Computed values

[HSE06] ordered CaIrGe₀.₅Si₀.₅ (space group P4mm), neutral interstitial H atom, 24 atoms/cell: density of electronic states g(E) within roughly 0.4 eV on either side of the Fermi level = 0.345 states/eV per atom